Relaxed structures from a DFT study of As on Zn's site in Zn2SnO4 (P4122)

They can include metastable forms and reference structures, such as a clean host or a free molecule. Learned potentials proposed many of the starting structures, and made any amorphous part.

A periodic cell (AsO64Sn16Zn31, charge +3), relaxed in HSE06 with forces of up to 0.25 eV/Å left:
112
Lattice="6.133 6.133 -8.6148 6.133 -6.133 -8.6148 -6.133 6.133 -8.6148" pbc="T T T"
O 6.024 4.586 -23.633
Zn 4.701 6.113 -23.621
O 4.533 3.202 -21.619
O 4.557 6.07 -21.583
Zn 6.126 4.734 -21.511
O 7.714 3.199 -21.429
Zn 4.58 7.679 -20.421
O 2.925 4.532 -19.457
Sn 7.567 3.074 -19.373
O 6.21 4.561 -19.425
O 2.863 1.573 -19.256
O 6.203 1.571 -19.291
O 9.072 1.583 -19.267
O 2.921 7.719 -19.285
Zn 4.595 4.612 -18.301
O 7.758 0.045 -17.272
O 1.361 2.805 -17.286
O 7.782 2.945 -17.312
O 1.568 6.203 -17.287
O 1.584 9.086 -17.325
O 4.507 0.043 -17.19
O 1.344 0.239 -17.219
O 10.918 0.235 -17.243
Zn 6.132 1.335 -17.231
Sn 3.091 1.439 -17.224
Sn 9.177 1.44 -17.237
O 4.482 2.946 -17.15
O 4.554 6.211 -17.174
Sn 3.065 7.578 -17.225
Zn 1.54 4.686 -16.073
Zn 1.517 10.621 -16.075
O -0.027 1.569 -15.38
O 3.192 1.583 -15.194
O 6.06 1.571 -15.172
O 9.399 1.571 -15.204
O 3.196 7.719 -15.166
Zn 4.748 -0.009 -15.069
Sn -1.457 3.093 -15.051
Sn 4.696 3.075 -15.089
Zn 4.749 6.141 -15.082
Zn -1.39 6.158 -15.069
O -0.071 7.717 -15.13
Sn -1.45 9.195 -15.07
O 3.184 -1.582 -14.988
O 9.345 -1.56 -14.987
O -0.088 4.548 -15.014
O 3.19 4.539 -14.986
O 6.054 4.561 -15.038
Zn 7.666 1.551 -14
Zn 1.553 7.688 -13.997
Zn 1.663 1.548 -13.942
O 4.549 -2.939 -13.007
O 4.55 -0.073 -12.98
O -1.575 3.175 -13.025
O 4.55 3.199 -13.033
Zn 6.137 4.734 -12.951
O -1.58 6.058 -12.969
O 4.571 6.057 -12.962
Sn 3.061 -1.445 -12.924
Zn 6.128 -1.371 -12.947
Sn 9.195 -1.444 -12.916
O 1.56 -0.076 -12.884
O 7.71 -0.075 -12.878
Sn 3.072 4.688 -12.925
Zn 0.003 4.762 -12.901
O 1.581 6.06 -12.868
O 7.705 -2.958 -12.826
O 1.582 3.195 -12.839
O 7.729 3.201 -12.844
Zn 4.579 1.555 -11.851
Zn 4.47 7.681 -11.904
Zn -1.537 7.685 -11.847
O 2.939 -1.593 -10.862
O -3.214 4.573 -10.859
O 2.946 4.551 -10.861
Sn 7.588 -3.035 -10.802
O 6.218 -1.584 -10.833
Zn 1.381 0.009 -10.765
Zn 7.521 0.024 -10.779
Sn 1.444 3.061 -10.766
Sn 7.581 3.063 -10.777
O 0.083 4.56 -10.82
O 6.239 4.586 -10.829
Zn 1.382 6.124 -10.779
O 0.077 1.574 -10.716
O 2.936 1.587 -10.682
O 6.203 1.584 -10.717
O 6.16 -4.562 -10.466
Zn 4.59 -1.445 -9.775
Zn 4.613 4.486 -9.774
Zn -1.543 4.537 -9.705
O 1.577 0.078 -8.673
O 1.589 2.93 -8.709
As 6.128 -4.66 -8.614
O 4.769 -3.324 -8.565
O 4.563 0.071 -8.56
Zn -0.001 1.385 -8.616
Sn 3.064 1.446 -8.624
Zn 6.132 1.399 -8.616
O -1.591 2.929 -8.523
O 4.548 2.952 -8.522
Zn 1.537 -1.522 -7.546
Zn 1.541 4.538 -7.527
O 3.21 1.586 -6.563
O -0.08 1.574 -6.517
Sn -1.446 3.063 -6.466
O 3.208 -1.603 -6.389
O -0.085 4.561 -6.413
Zn 1.55 1.546 -5.428
Sn 3.066 -1.443 -4.314
O 1.573 -0.062 -4.264
Zn 1.43 -0.02 -2.228

A periodic cell (AsO64Sn16Zn31, charge +2, net moment 1 μB), relaxed in HSE06:
112
Lattice="6.133 6.133 -8.6148 6.133 -6.133 -8.6148 -6.133 6.133 -8.6148" pbc="T T T"
O 6.023 4.586 -23.64
Zn 4.678 6.121 -23.597
O 4.534 3.196 -21.628
O 4.553 6.058 -21.566
Zn 6.127 4.736 -21.521
O 7.713 3.199 -21.441
O 2.936 4.539 -19.468
Sn 7.56 3.07 -19.386
O 6.205 4.564 -19.436
O 2.896 1.557 -19.281
O 6.204 1.564 -19.318
O 9.067 1.587 -19.275
O 2.928 7.725 -19.289
Zn 4.594 4.606 -18.301
O 7.747 0.058 -17.276
O 1.584 2.921 -17.317
O 7.714 2.941 -17.323
O 1.571 6.216 -17.288
O 1.588 9.081 -17.329
O 4.52 0.057 -17.189
O 1.412 0.175 -17.22
O 10.854 0.174 -17.245
Zn 6.133 1.358 -17.232
Sn 3.11 1.472 -17.237
Sn 9.157 1.472 -17.229
O 4.559 6.216 -17.179
Sn 3.069 7.579 -17.229
O 4.552 2.941 -17.143
Zn 1.566 4.633 -16.128
Zn 1.527 10.626 -16.084
O -0.06 1.542 -15.251
O 3.2 1.586 -15.191
O 9.37 1.557 -15.184
O 3.198 7.723 -15.17
Zn 4.743 -0.005 -15.068
O 6.062 1.564 -15.147
Sn -1.462 3.091 -15.074
Sn 4.706 3.071 -15.08
Zn -1.379 6.145 -15.08
Zn 4.75 6.139 -15.083
O -0.071 7.718 -15.131
Sn -1.449 9.196 -15.074
O 3.187 -1.585 -14.985
O 9.339 -1.567 -14.983
O -0.074 4.542 -15.036
O 3.209 4.543 -14.987
O 6.061 4.564 -15.03
Zn 1.618 1.548 -13.968
Zn 7.671 1.541 -13.989
Zn 1.555 7.682 -13.999
O 4.544 -2.936 -13.013
O 4.552 -0.079 -12.976
O -1.578 3.181 -13.035
O 4.553 3.198 -13.024
O -1.57 6.048 -12.982
O 4.571 6.055 -12.966
Sn 9.193 -1.45 -12.912
Sn 3.06 -1.444 -12.921
Zn 6.124 -1.384 -12.929
O 1.563 -0.077 -12.885
O 7.703 -0.085 -12.869
Zn 0.009 4.748 -12.922
Sn 3.073 4.689 -12.93
Zn 6.139 4.736 -12.945
O 1.581 6.054 -12.875
O 7.711 -2.952 -12.816
O 1.588 3.197 -12.839
O 7.732 3.197 -12.837
Zn 4.579 1.549 -11.851
Zn -1.538 7.673 -11.862
Zn 4.515 7.681 -11.882
Zn -1.551 1.552 -11.82
O 2.923 -1.59 -10.864
O 2.946 4.548 -10.865
O -3.206 4.566 -10.868
Sn 7.595 -3.042 -10.776
O 6.207 -1.591 -10.814
Zn 1.383 0.006 -10.768
Zn 7.511 0.012 -10.771
Sn 1.446 3.064 -10.771
Sn 7.582 3.063 -10.776
O 0.083 4.561 -10.825
O 6.243 4.586 -10.826
Zn 1.39 6.128 -10.782
O 0.078 1.577 -10.719
O 2.935 1.591 -10.681
O 6.204 1.584 -10.72
O 6.193 -4.592 -10.6
Zn 4.606 4.494 -9.766
Zn 4.566 -1.5 -9.722
Zn -1.541 4.554 -9.703
O 1.574 0.083 -8.672
O 1.59 2.934 -8.714
As 6.133 -4.774 -8.618
O 4.562 0.084 -8.563
Zn 0 1.393 -8.618
Sn 3.064 1.446 -8.622
Zn 6.133 1.395 -8.618
O 4.548 -3.211 -8.534
O -1.59 2.934 -8.523
O 4.545 2.949 -8.522
Zn 1.539 -1.527 -7.55
Zn 1.541 4.554 -7.533
O 3.205 1.591 -6.562
O -0.077 1.577 -6.517
Sn -1.446 3.064 -6.465
O 3.197 -1.594 -6.383
O -0.083 4.561 -6.41
Zn 1.552 1.552 -5.417
Sn 3.073 -1.45 -4.324
O 1.58 -0.075 -4.285
Zn 1.455 -0.012 -2.254

A periodic cell (AsO64Sn16Zn31, charge +1), relaxed in HSE06:
112
Lattice="6.133 6.133 -8.6148 6.133 -6.133 -8.6148 -6.133 6.133 -8.6148" pbc="T T T"
O 6.028 4.58 -23.635
Zn 4.675 6.129 -23.576
O 4.536 3.195 -21.629
Zn 6.125 4.74 -21.52
O 4.546 6.05 -21.542
O 7.71 3.197 -21.446
O 2.934 4.546 -19.482
Sn 7.556 3.069 -19.39
O 6.197 4.562 -19.436
O 2.918 1.545 -19.293
O 6.207 1.557 -19.338
O 9.067 1.591 -19.275
O 2.93 7.732 -19.289
Zn 4.579 4.589 -18.301
O 1.763 3.034 -17.356
O 7.741 0.065 -17.277
O 7.661 2.928 -17.327
O 1.569 6.231 -17.285
O 1.586 9.082 -17.328
O 1.449 0.127 -17.216
O 4.524 0.065 -17.185
O 10.815 0.124 -17.235
As 0 1.301 -17.223
Zn 6.133 1.37 -17.231
Sn 3.114 1.49 -17.244
Sn 9.152 1.49 -17.218
O 4.556 6.214 -17.181
Sn 3.068 7.583 -17.233
O 4.604 2.929 -17.136
Zn 1.58 4.622 -16.147
Zn 1.533 10.641 -16.094
O 9.347 1.545 -15.168
O 3.198 1.591 -15.187
O 3.198 7.727 -15.174
Zn 4.736 0 -15.066
O -0.098 1.522 -15.094
O 6.058 1.557 -15.124
Sn -1.46 3.079 -15.078
Sn 4.709 3.068 -15.073
Zn -1.377 6.135 -15.085
Zn 4.75 6.134 -15.083
O -0.073 7.715 -15.128
Sn -1.448 9.198 -15.07
O 3.189 -1.582 -14.983
O 9.338 -1.566 -14.98
O -0.067 4.54 -15.041
O 3.219 4.548 -14.982
O 6.066 4.562 -15.027
Zn 7.672 1.539 -13.981
Zn 1.582 1.551 -13.97
Zn 1.554 7.682 -13.999
O 4.539 -2.928 -13.02
O 4.549 -0.079 -12.97
O -1.582 3.192 -13.026
O 4.554 3.197 -13.017
O -1.565 6.047 -12.985
O 4.565 6.053 -12.975
Sn 9.188 -1.453 -12.91
Sn 3.056 -1.445 -12.918
Zn 6.121 -1.389 -12.918
O 1.565 -0.079 -12.875
O 7.696 -0.085 -12.862
Zn 0.01 4.744 -12.929
Sn 3.075 4.687 -12.929
Zn 6.139 4.741 -12.942
O 1.582 6.053 -12.878
O 7.713 -2.939 -12.824
O 1.592 3.203 -12.829
O 7.727 3.196 -12.831
Zn -1.541 7.671 -11.864
Zn 4.552 7.685 -11.88
Zn 4.577 1.549 -11.848
Zn -1.552 1.558 -11.827
O 2.912 -1.583 -10.865
O -3.209 4.57 -10.867
O 2.942 4.55 -10.864
Sn 7.586 -3.056 -10.77
O 6.198 -1.591 -10.806
Zn 1.381 0 -10.765
Zn 7.507 0.002 -10.762
Sn 1.443 3.068 -10.768
Sn 7.579 3.066 -10.776
O 0.081 4.564 -10.821
O 6.234 4.581 -10.826
Zn 1.395 6.132 -10.781
O 0.077 1.577 -10.716
O 2.933 1.594 -10.674
O 6.204 1.583 -10.719
Zn 4.597 4.51 -9.751
Zn 4.551 -1.511 -9.701
Zn -1.547 4.568 -9.702
O 1.575 0.08 -8.667
O 1.587 2.938 -8.71
O 4.562 0.099 -8.562
Zn -0.001 1.387 -8.617
Zn 6.132 1.4 -8.616
Sn 3.062 1.45 -8.616
O 4.367 -3.096 -8.49
O -1.589 2.938 -8.523
O 4.544 2.949 -8.518
Zn 1.551 -1.545 -7.547
Zn 1.544 4.568 -7.531
O 3.201 1.598 -6.559
O -0.079 1.578 -6.517
Sn -1.445 3.069 -6.465
O 3.195 -1.585 -6.365
O -0.083 4.564 -6.412
Zn 1.549 1.559 -5.405
Sn 3.076 -1.453 -4.322
O 1.586 -0.084 -4.308
Zn 1.45 0 -2.274
O 0.099 1.523 -2.158

A periodic cell (AsO64Sn16Zn31, charge +3), relaxed in DD-RSH-CAM with forces of up to 0.15 eV/Å left:
112
Lattice="6.133 6.133 -8.6148 6.133 -6.133 -8.6148 -6.133 6.133 -8.6148" pbc="T T T"
O 6.008 4.575 -23.631
Zn 4.696 6.112 -23.625
O 4.522 3.2 -21.629
O 4.555 6.052 -21.585
Sn 3.064 4.684 -21.532
Zn 6.126 4.723 -21.509
O 7.721 3.198 -21.417
Zn 4.588 7.673 -20.425
O 2.918 4.52 -19.47
Sn 7.578 3.076 -19.372
O 6.224 4.555 -19.421
O 6.221 1.578 -19.29
O 9.07 1.59 -19.26
O 2.924 7.726 -19.276
O 2.855 1.579 -19.243
Zn 4.593 4.617 -18.3
O 7.771 0.067 -17.271
O 1.353 2.803 -17.286
O 7.8 2.945 -17.325
O 1.573 6.226 -17.283
O 1.591 9.083 -17.337
O 4.493 0.065 -17.192
O 1.338 0.266 -17.216
O 10.924 0.261 -17.245
Zn 6.132 1.343 -17.231
Sn 3.075 1.45 -17.221
Sn 9.191 1.45 -17.241
O 4.549 6.23 -17.178
Sn 3.067 7.588 -17.225
O 4.465 2.946 -17.138
Zn 1.535 4.704 -16.065
Zn 1.509 10.612 -16.068
O -0.037 1.58 -15.394
O 3.193 1.59 -15.201
O 6.043 1.578 -15.173
O 9.409 1.579 -15.219
O 3.194 7.729 -15.177
Zn 4.734 -0.01 -15.069
Sn -1.458 3.093 -15.06
Sn 4.686 3.076 -15.091
Zn 4.739 6.142 -15.086
Zn -1.402 6.157 -15.069
O -0.089 7.723 -15.125
Sn -1.46 9.193 -15.071
O 3.181 -1.593 -14.976
O 9.346 -1.571 -14.975
O -0.103 4.547 -15.014
O 3.191 4.534 -14.974
O 6.039 4.555 -15.042
Zn 7.661 1.544 -13.999
Zn 1.546 7.681 -13.994
Zn 1.672 1.541 -13.934
O 4.537 -2.94 -13.022
O 4.544 -0.092 -12.98
O -1.581 3.176 -13.043
O 4.543 3.198 -13.046
Zn 6.138 4.723 -12.954
O -1.584 6.039 -12.967
O 4.563 6.039 -12.965
Sn 3.06 -1.456 -12.924
Zn 6.128 -1.385 -12.949
O 1.568 -0.095 -12.882
O 7.715 -0.094 -12.881
Zn 0.003 4.748 -12.899
Sn 3.072 4.678 -12.924
O 1.587 6.041 -12.868
O 7.712 -2.956 -12.805
O 1.594 3.194 -12.825
O 7.742 3.2 -12.833
Zn 4.585 1.548 -11.853
Zn 4.459 7.674 -11.911
Zn -1.53 7.677 -11.848
O 2.94 -1.598 -10.874
O 2.949 4.539 -10.872
O -3.215 4.562 -10.873
Sn 7.588 -3.04 -10.787
O 6.234 -1.586 -10.833
Zn 1.392 0.009 -10.761
Zn 7.533 0.024 -10.779
Sn 1.455 3.06 -10.763
Sn 7.592 3.06 -10.777
O 0.101 4.554 -10.818
O 6.256 4.574 -10.832
Zn 1.396 6.123 -10.778
O 0.093 1.582 -10.718
O 2.938 1.595 -10.672
O 6.221 1.59 -10.722
O 6.168 -4.554 -10.454
Zn 4.596 -1.428 -9.783
Zn 4.621 4.477 -9.78
Zn -1.539 4.546 -9.703
O 1.582 0.096 -8.67
O 1.597 2.931 -8.719
As 6.128 -4.646 -8.617
O 4.776 -3.326 -8.559
O 4.558 0.094 -8.564
Zn -0.001 1.399 -8.616
Zn 6.132 1.413 -8.616
Sn 3.062 1.455 -8.624
O -1.599 2.93 -8.512
O 4.54 2.949 -8.51
Zn 1.537 -1.517 -7.548
Zn 1.538 4.547 -7.529
O 3.207 1.594 -6.572
O -0.096 1.582 -6.515
Sn -1.457 3.062 -6.467
O 3.212 -1.612 -6.378
O -0.103 4.555 -6.415
Zn 1.543 1.541 -5.422
Sn 3.068 -1.451 -4.316
O 1.577 -0.081 -4.263
Zn 1.434 -0.021 -2.223

A periodic cell (AsO64Sn16Zn31, charge +2, net moment 1 μB), relaxed in DD-RSH-CAM with forces of up to 0.11 eV/Å left:
112
Lattice="6.133 6.133 -8.6148 6.133 -6.133 -8.6148 -6.133 6.133 -8.6148" pbc="T T T"
O 6.002 4.58 -23.639
Zn 4.658 6.122 -23.583
O 4.525 3.193 -21.635
O 4.544 6.042 -21.562
Zn 6.124 4.728 -21.519
O 7.715 3.199 -21.435
O 2.935 4.536 -19.479
Sn 7.559 3.074 -19.391
O 6.216 4.561 -19.439
O 2.891 1.553 -19.27
O 6.218 1.567 -19.324
O 9.059 1.595 -19.262
O 2.931 7.734 -19.276
Zn 4.597 4.611 -18.301
O 7.763 0.079 -17.275
O 10.874 0.2 -17.255
O 7.697 2.941 -17.336
O 1.651 2.961 -17.327
O 1.577 6.236 -17.284
O 1.594 9.085 -17.337
O 4.503 0.079 -17.19
O 1.393 0.2 -17.21
Zn 6.133 1.373 -17.233
Sn 3.113 1.502 -17.238
Sn 9.154 1.502 -17.227
O 4.555 6.231 -17.177
Sn 3.07 7.588 -17.229
O 4.568 2.941 -17.13
Zn 1.571 4.636 -16.132
Zn 1.519 10.604 -16.06
O -0.08 1.533 -15.282
O 3.207 1.595 -15.204
O 9.375 1.553 -15.196
O 3.197 7.732 -15.18
Zn 4.731 -0.004 -15.067
O 6.048 1.567 -15.142
Sn -1.471 3.094 -15.096
Sn 4.707 3.074 -15.075
Zn -1.388 6.144 -15.085
Zn 4.741 6.139 -15.081
O -0.09 7.728 -15.129
Sn -1.466 9.197 -15.07
O 3.185 -1.595 -14.972
O 9.334 -1.573 -14.969
O -0.087 4.534 -15.044
O 3.219 4.539 -14.974
O 6.05 4.561 -15.026
Zn 1.627 1.542 -13.974
Zn 7.668 1.529 -13.988
Zn 1.547 7.674 -14.001
O -1.577 3.175 -13.061
O 4.534 -2.94 -13.017
O 4.544 -0.096 -12.974
O 4.551 3.199 -13.031
O -1.572 6.028 -12.985
O 4.565 6.043 -12.959
Sn 3.057 -1.455 -12.919
Sn 9.19 -1.465 -12.908
Zn 6.121 -1.401 -12.923
O 1.568 -0.089 -12.892
O 7.705 -0.105 -12.865
Zn 0.011 4.732 -12.928
Sn 3.075 4.678 -12.932
Zn 6.142 4.729 -12.946
O 1.588 6.037 -12.877
O 7.71 -2.957 -12.789
O 1.599 3.193 -12.834
O 7.74 3.193 -12.831
Zn 4.586 1.541 -11.851
Zn -1.535 7.662 -11.863
Zn 4.506 7.675 -11.876
Zn -1.546 1.549 -11.822
O 2.914 -1.593 -10.876
O 2.948 4.538 -10.879
O -3.201 4.56 -10.881
Sn 7.603 -3.04 -10.754
O 6.22 -1.6 -10.806
Zn 1.392 0.006 -10.769
Zn 7.52 0.011 -10.766
Sn 1.454 3.064 -10.775
Sn 7.599 3.063 -10.781
O 0.103 4.555 -10.826
O 6.264 4.58 -10.826
Zn 1.402 6.129 -10.784
O 0.093 1.583 -10.722
O 2.936 1.599 -10.671
O 6.223 1.595 -10.723
O 6.213 -4.6 -10.569
Zn 4.614 4.471 -9.79
Zn 4.562 -1.497 -9.719
Zn -1.534 4.564 -9.704
O 1.577 0.097 -8.673
O 1.596 2.938 -8.724
As 6.133 -4.821 -8.617
O 4.556 0.104 -8.567
Zn 0 1.405 -8.618
Zn 6.133 1.404 -8.618
Sn 3.062 1.456 -8.623
O 4.481 -3.171 -8.524
O -1.596 2.938 -8.511
O 4.54 2.952 -8.513
Zn 1.536 -1.522 -7.549
Zn 1.534 4.565 -7.532
O 3.202 1.601 -6.575
O -0.094 1.583 -6.514
Sn -1.454 3.064 -6.46
O 3.197 -1.596 -6.371
O -0.102 4.556 -6.411
Zn 1.546 1.549 -5.414
Sn 3.076 -1.467 -4.328
O 1.589 -0.091 -4.288
Zn 1.474 -0.011 -2.268

A periodic cell (AsO64Sn16Zn31, charge +1), relaxed in DD-RSH-CAM with forces of up to 0.11 eV/Å left:
112
Lattice="6.133 6.133 -8.6148 6.133 -6.133 -8.6148 -6.133 6.133 -8.6148" pbc="T T T"
O 6.01 4.572 -23.632
Zn 4.663 6.129 -23.564
O 4.527 3.194 -21.639
Zn 6.123 4.729 -21.516
O 4.54 6.034 -21.541
O 7.717 3.196 -21.435
O 2.934 4.54 -19.495
Sn 7.563 3.065 -19.387
O 6.214 4.554 -19.436
O 2.914 1.546 -19.279
O 6.223 1.56 -19.342
O 9.07 1.599 -19.263
O 2.933 7.742 -19.275
Zn 4.581 4.593 -18.303
O 1.798 3.056 -17.371
O 7.755 0.084 -17.274
O 7.655 2.925 -17.333
O 1.575 6.249 -17.283
O 1.593 9.085 -17.334
O 4.511 0.084 -17.188
O 1.421 0.155 -17.205
O 10.844 0.154 -17.239
As 0.002 1.295 -17.216
Zn 6.133 1.385 -17.231
Sn 3.114 1.51 -17.243
Sn 9.152 1.509 -17.221
O 4.552 6.227 -17.182
Sn 3.071 7.592 -17.228
O 4.61 2.925 -17.129
Zn 1.583 4.626 -16.149
Zn 1.524 10.636 -16.081
O 9.351 1.547 -15.182
O 3.195 1.599 -15.2
O 3.195 7.735 -15.181
Zn 4.722 0.001 -15.068
O -0.12 1.519 -15.11
O 6.042 1.561 -15.121
Sn -1.466 3.082 -15.084
Sn 4.702 3.066 -15.075
Zn -1.389 6.132 -15.087
Zn 4.738 6.134 -15.082
O -0.092 7.721 -15.127
Sn -1.461 9.196 -15.071
O 3.186 -1.592 -14.973
O 9.338 -1.572 -14.967
O -0.08 4.533 -15.046
O 3.225 4.54 -14.969
O 6.05 4.555 -15.027
Zn 1.572 1.543 -13.975
Zn 7.667 1.531 -13.983
Zn 1.546 7.674 -13.999
O 4.531 -2.932 -13.029
O 4.544 -0.094 -12.971
O -1.588 3.188 -13.038
O 4.547 3.196 -13.027
O -1.565 6.032 -12.985
O 4.56 6.039 -12.973
Sn 3.057 -1.453 -12.919
Sn 9.184 -1.461 -12.907
Zn 6.119 -1.401 -12.917
O 1.569 -0.093 -12.877
O 7.697 -0.1 -12.862
Sn -3.054 4.673 -12.938
Zn 0.012 4.732 -12.931
Sn 3.074 4.68 -12.928
Zn 6.14 4.731 -12.946
O 1.586 6.038 -12.877
O 7.719 -2.942 -12.812
O 1.599 3.199 -12.821
O 7.737 3.194 -12.822
Zn -1.537 7.663 -11.863
Zn 4.566 7.677 -11.875
Zn 4.585 1.542 -11.848
Zn -1.546 1.551 -11.826
O 2.905 -1.591 -10.879
O 2.945 4.541 -10.874
O -3.209 4.563 -10.879
Sn 7.591 -3.055 -10.765
O 6.21 -1.597 -10.802
Zn 1.392 0.001 -10.765
Zn 7.519 -0.001 -10.76
Sn 1.454 3.067 -10.767
Sn 7.59 3.066 -10.775
O 0.101 4.558 -10.82
O 6.252 4.573 -10.829
Zn 1.41 6.133 -10.78
O 0.095 1.584 -10.717
O 2.935 1.603 -10.666
O 6.222 1.589 -10.72
Zn 4.607 4.506 -9.762
Zn 4.549 -1.507 -9.7
Zn -1.541 4.578 -9.705
O 1.579 0.095 -8.666
O 1.594 2.941 -8.717
O 4.556 0.115 -8.565
Zn -0.001 1.398 -8.616
Zn 6.132 1.408 -8.616
Sn 3.061 1.459 -8.617
O 4.333 -3.076 -8.475
O -1.596 2.942 -8.517
O 4.538 2.953 -8.512
Zn 1.549 -1.539 -7.545
Zn 1.539 4.577 -7.528
O 3.198 1.607 -6.571
O -0.097 1.584 -6.516
Sn -1.457 3.067 -6.467
O 3.195 -1.592 -6.351
O -0.103 4.558 -6.415
Zn 1.542 1.551 -5.405
O 1.591 -0.101 -4.309
Zn 1.459 0.003 -2.285
O 0.123 1.524 -2.155
